Simulation summary

We ran r²SCAN+U on molybdenum trioxide (P2/c) and found that its magnetization M is 0.00 Bohr magnetons per atom.